First-principles data

Formula, Space group, System, Method, Remark, Result
Bi1 Ca1 Mg1, I4/mmm, "(1 0 0) facet, 9.0 Å film", r2SCAN, -, work function φ 3.66 eV
Cd1 Na1 O4 V1, Cmcm, "Cl-on-O substitution (2-fold site), 1 in 16", r2SCAN+rVV10, doubtful: it includes the strain energy of another functional's geometry, substitutional energy 2.39 eV
H4 N2 Sr1, Fddd, "Rb-on-Sr substitution, 1 in 4", DD-RSH-CAM, -, calculated HOMO-LUMO energy gap ΔE_HL 0.000 eV; maximum atom-resolved spin moment 0.207 μB
La4 O2 Sn3 Sr2, I4/mmm, "(1 0 1) facet, 9.7 Å film", r2SCAN, -, specific surface energy 0.75 J/m2
Pd2 Si2 Zr1, Cmc21, "neutral Si vacancy (5-fold site), 30-atom cell, from the pure elements", r2SCAN+D3(BJ)-ATM, -, energy of formation 2.19 eV
Al4 Pd5 Ta1, P4/mmm, -, HSE12s, -, calculated electronic band gap 0.00 eV
Cd1 Sn1 Te4 Zn2, I-4, -, r2SCAN, -, V/N 34.1 Å3/atom
Co1 Pt3 Sn2 U4, Amm2, -, SevenNet-0 (machine-learned potential), -, maximum zone-centre vibrational frequency of the computational cell 156.3 1/cm
Cu3 Ni1 Pt2, I41/amd, "(0 0 1) facet, 22.0 Å film", PBEsol, -, work function φ 5.38 eV
Sn5SiN8, Pm, -, HSE06, -, conduction-band effective mass 0.20 mₑ
Ag1 Al1 Cu2 Ni1, Pm, -, PBEsol, -, heat of formation 0.07 eV per atom
tetragonal perovskite SrHfO3, -, "Mo-on-Sr substitution, 1 in 8", PBEsol, doubtful: the cell's symmetry or starting geometry may have kept it from a lower structure, substitutional energy 8.17 eV
Ti2AlC MAX phase, P63/mmc, "Sn-on-Al substitution, 25% Sn", mBEEF, -, mean density of states in a window of roughly ±0.4 eV centred on E_F 0.376 states/eV per atom
Cd2 Pb5 Se2 Te5, Cm, "Sb-on-Te substitution (site 4 of 5), 1 in 15", HSE06, -, calculated widest gap in the density of states around E_F 0.543 eV; calculated HOMO-LUMO energy gap ΔE_HL 0.000 eV; maximum atom-resolved spin moment 0.189 μB
As2 Ga1 In5 Sb4, Pm, "neutral Sb interstitial, 24-atom cell", LDA, -, mean density of states in a window of roughly ±0.4 eV centred on E_F 0.442 states/eV per atom
Pd9 Ta1 Y2, P4/mmm, -, OFR2, -, mean density of states in a window of roughly ±0.4 eV centred on E_F 0.200 states/eV per atom
Li3PrSb2, P-3m1, -, PBEsol, -, calculated electronic band gap 0.00 eV
Al5 Mn1, P-62m, "neutral Mn vacancy, 36-atom cell, Mn-rich", PBEsol, doubtful, energy of formation 2.65 eV
F2 K2 O5 P2, C2/c, "Na-on-K substitution, 1 in 8", HSE06, -, calculated widest gap in the density of states around E_F 6.931 eV; calculated HOMO-LUMO energy gap ΔE_HL 6.931 eV
Al2 Ga1 P1 Sb2, Cm, "neutral Sb on the P site, 30-atom cell, from the pure elements", r2SCAN, -, energy of formation 0.71 eV
LaAgCu, -, "(110) film, about 8 Å thick (on the ordered crystal's own axes), with Lu for the outermost La", HISS, -, mean density of states in a window of roughly ±0.2 eV centred on E_F 0.512 states/eV per atom
Cd1 Sb2, P-3m1, "(0001) facet, 21.9 Å film", sX-LDA, doubtful: it includes the strain energy of another functional's geometry, specific surface energy 1.01 J/m2
Y1 Zr3, P63/mmc, "(0001) facet, 7.8 Å film", vdW-DF2, -, calculated electronic band gap 0.00 eV
Ga2 O7 Si2, C2/m, "(1 1 0) facet, 4.8 Å film", HSE06, -, valence band maximum below the vacuum level 8.96 eV